Calculated properties

As1 K1 Zn1(001) [P4/nmm, tetragonal]; r2SCAN; ionization potential (IP): 1.56 eV
Mg2 O8 Te3(110) [C2/c, monoclinic]; r2SCAN; ionization potential (IP): 6.49 eV
Y2Ge2O7 [P21/m], (101) surface; r²SCAN+rVV10; ionization potential (IP): 7.09 eV
K4(CO3)2·3H2O(041) [C2/c, monoclinic]; r2SCAN; ionization potential (IP): 4.12 eV
In3GaP4 [I-42m], (102) surface; r²SCAN+rVV10; ionization potential (IP): 5.45 eV
H2 Mg4 Ni1 O6(0001) [R-3m, rhombohedral]; r²SCAN+U+rVV10; ionization potential (IP): 3.12 eV
Sr2AuN [Cmcm], (001) surface; r2SCAN; ionization potential (IP): 2.91 eV
NaScGe2O6 [C2/c], (110) surface; r2SCAN; ionization potential (IP): 7.42 eV